Calculated properties

According to the study of a defect (r2SCAN, against HSE06's band edges), an O interstitial in ordered BeSnAs₀.₅P₁.₅ (space group C2) has a defect formation energy E_f (EF at midgap, most favorable chemical potentials) of 2.96 eV and an interstitial E_f at EF = Eg/2 (elemental chemical potential) of -2.30 eV. At the the study of a defect (r2SCAN, against HSE06's band edges) level, Cr on Ga's site in Ga3AlP4 (space group P-43m) shows a defect formation energy E_f (EF at midgap, most favorable chemical potentials) of 1.73 eV. At the the study of a defect (r2SCAN+rVV10, against HSE06's band edges) level, a Mn dopant on a W site in tungstenite (WS₂) (space group P6₃/mmc) shows a defect formation energy E_f (EF at midgap, most favorable chemical potentials) of 1.63 eV. At the the study of a defect (r2SCAN, against HSE06's band edges) level, an As interstitial in barium bismuth oxide (Ba₂Bi₂O₅) (space group P2₁/c) shows a defect formation energy E_f (EF at midgap, most favorable chemical potentials) of 2.92 eV and an interstitial E_f at EF = Eg/2 (elemental chemical potential) of 1.26 eV. According to the study of a defect (r2SCAN+rVV10, against HSE06's band edges), a Ge dopant on an As site in ordered Mg₀.₅Cd₀.₅SnAs₂ (space group I4̄) has a defect formation energy E_f (EF at midgap, most favorable chemical potentials) of 1.22 eV and a defect formation energy at mid-gap on the lowest-energy site under the most favorable growth conditions of 1.22 eV. According to the study of a defect (r2SCAN, against HSE06's band edges), a Ca dopant on a Sc site in scandium sulfide (Sc₂S₃) (space group Fddd) has a defect formation energy E_f (EF at midgap, most favorable chemical potentials) of 0.69 eV. According to the study of a defect (r2SCAN, against HSE06's band edges, with one trapped carrier's self-interaction removed), Mg on In's site in InGa3N4 (space group Cm) has a defect formation energy E_f (EF at midgap, most favorable chemical potentials) of 0.46 eV. At the the study of a defect (r2SCAN+rVV10, against HSE06's band edges) level, interstitial O in CuAu-ordered InGaSb2 (space group P-4m2) shows a defect formation energy E_f (EF at midgap, most favorable chemical potentials) of 1.99 eV and an interstitial E_f at EF = Eg/2 (elemental chemical potential) of -1.31 eV. According to the study of a defect (r2SCAN, against HSE06's band edges), an O interstitial in cadmium telluride (CdTe) has a defect formation energy E_f (EF at midgap, most favorable chemical potentials) of 1.60 eV and an interstitial E_f at EF = Eg/2 (elemental chemical potential) of -0.09 eV. At the the study of a defect (r2SCAN, against HSE06's band edges) level, a H interstitial in ordered AgTe₀.₅S₁.₅ (space group Cc) shows a defect formation energy E_f (EF at midgap, most favorable chemical potentials) of 1.20 eV. At the the study of a defect (r2SCAN, against HSE06's band edges) level, a Cu interstitial in low-pressure Mg₃BN₃ shows a defect formation energy E_f (EF at midgap, most favorable chemical potentials) of 1.44 eV and an interstitial E_f at EF = Eg/2 (elemental chemical potential) of 1.44 eV. At the the study of a defect (r2SCAN+rVV10, against HSE06's band edges) level, interstitial Ni in In2SbAs (space group P-4m2) shows a defect formation energy E_f (EF at midgap, most favorable chemical potentials) of 1.64 eV and an interstitial E_f at EF = Eg/2 (elemental chemical potential) of 1.32 eV. At the the study of a defect (r2SCAN+rVV10, against HSE06's band edges) level, a Cd interstitial in Bi₃O₂S₃ (space group I4/mmm) shows a defect formation energy E_f (EF at midgap, most favorable chemical potentials) of 2.01 eV and an interstitial E_f at EF = Eg/2 (elemental chemical potential) of 0.84 eV. At the the study of a defect (r2SCAN, against HSE06's band edges) level, interstitial Fe in Cd2Ta2O7 (space group Fd-3m) shows a defect formation energy E_f (EF at midgap, most favorable chemical potentials) of -1.32 eV and an interstitial E_f at EF = Eg/2 (elemental chemical potential) of -1.44 eV. At the the study of a defect (r2SCAN, against HSE06's band edges) level, an O interstitial in Cu₂ZnSnSe₂S₂ (space group Fmm2) shows a defect formation energy E_f (EF at midgap, most favorable chemical potentials) of 2.09 eV and an interstitial E_f at EF = Eg/2 (elemental chemical potential) of -0.45 eV. At the the study of a defect (r2SCAN, against HSE06's band edges, with one trapped carrier's self-interaction removed) level, a Na dopant on an Al site in ordered In₀.₂₅Al₀.₇₅P (space group P4̄3m) shows a defect formation energy E_f (EF at midgap, most favorable chemical potentials) of 2.52 eV. At the the study of a defect (r2SCAN, against HSE06's band edges) level, a Zn interstitial in Mg₂GaSbN₄ (space group Pmn2₁) shows a defect formation energy E_f (EF at midgap, most favorable chemical potentials) of 2.48 eV and an interstitial E_f at EF = Eg/2 (elemental chemical potential) of 2.19 eV. According to the study of a defect (r2SCAN, against HSE06's band edges, with one trapped carrier's self-interaction removed), a Si dopant on a P site in AgMoO₂(PO₄) (space group P2₁/c) has a defect formation energy E_f (EF at midgap, most favorable chemical potentials) of 1.28 eV. At the the study of a defect (r2SCAN, against HSE06's band edges) level, an Al interstitial in barium strontium oxide (BaSr₂O₃) (space group P3̄m1) shows a defect formation energy E_f (EF at midgap, most favorable chemical potentials) of -1.31 eV and an interstitial E_f at EF = Eg/2 (elemental chemical potential) of -2.38 eV. According to the study of a defect (r2SCAN, against HSE06's band edges), a Cu dopant on a Sr site in K₂SrTh₂Mo₆O₂₄ (space group P1̄) has a defect formation energy E_f (EF at midgap, most favorable chemical potentials) of 0.56 eV. At the the study of a defect (r2SCAN+rVV10, against HSE06's band edges) level, interstitial H in MgCd2Te3 (space group Cc) shows a defect formation energy E_f (EF at midgap, most favorable chemical potentials) of 1.96 eV. According to the study of a defect (r2SCAN+rVV10, against HSE06's band edges), a Li interstitial in ordered MgTe₀.₅Se₀.₅ (space group R3m) has a defect formation energy E_f (EF at midgap, most favorable chemical potentials) of -0.30 eV and an interstitial E_f at EF = Eg/2 (elemental chemical potential) of -1.04 eV. According to the study of a defect (r2SCAN, against HSE06's band edges, with one trapped carrier's self-interaction removed), a Na dopant on a Zn site in perovskite ZnGeO₃ (space group Pnma) has a defect formation energy E_f (EF at midgap, most favorable chemical potentials) of 0.90 eV. According to the study of a defect (r2SCAN+rVV10, against HSE06's band edges), Sn on Se's site in CdZn2Se3 (space group Cc) has a defect formation energy E_f (EF at midgap, most favorable chemical potentials) of 2.53 eV. According to the study of a defect (r2SCAN, against HSE06's band edges), a Cd dopant on an In site in ordered In₀.₂₅Al₀.₇₅As (space group P4̄3m) has a defect formation energy E_f (EF at midgap, most favorable chemical potentials) of 0.14 eV. According to the study of a defect (r2SCAN+rVV10, against HSE06's band edges), a Cl interstitial in copper magnesium tin telluride (Cu₂MgSnTe₄) (space group I4̄2m) has a defect formation energy E_f (EF at midgap, most favorable chemical potentials) of 2.60 eV and an interstitial E_f at EF = Eg/2 (elemental chemical potential) of 0.24 eV. According to the study of a defect (r2SCAN, against HSE06's band edges), interstitial Zn in Hf3ZrO8 (space group P-1) has a defect formation energy E_f (EF at midgap, most favorable chemical potentials) of 1.99 eV and an interstitial E_f at EF = Eg/2 (elemental chemical potential) of 1.99 eV. According to the study of a defect (r2SCAN, against HSE06's band edges), a Ni interstitial in barium tin oxide (BaSn₃O₄) (space group P6̄2c) has a defect formation energy E_f (EF at midgap, most favorable chemical potentials) of 2.00 eV and a formation energy of interstitial Ni at mid-gap, referenced to elemental Ni of 1.58 eV. At the the study of a defect (r2SCAN+rVV10, against HSE06's band edges) level, an Ag interstitial in Cu₂HgSiTe₃S (space group Cm) shows a defect formation energy E_f (EF at midgap, most favorable chemical potentials) of 0.91 eV and an interstitial E_f at EF = Eg/2 (elemental chemical potential) of 0.86 eV. According to the study of a defect (r2SCAN, against HSE06's band edges), a F dopant on an O site in strontium thorium oxide (Sr₂ThO₄) (space group Pbam) has a defect formation energy E_f (EF at midgap, most favorable chemical potentials) of -0.97 eV. At the the study of a defect (r2SCAN+rVV10, against HSE06's band edges) level, Bi on Se's site in K2SnSe2 (space group P21/c) shows a defect formation energy E_f (EF at midgap, most favorable chemical potentials) of 0.69 eV. According to the study of a defect (r2SCAN+rVV10, against HSE06's band edges), a Cl interstitial in Bi₃Te₂S (space group P3̄m1) has a defect formation energy E_f (EF at midgap, most favorable chemical potentials) of 1.34 eV and an interstitial E_f at EF = Eg/2 (elemental chemical potential) of -0.39 eV.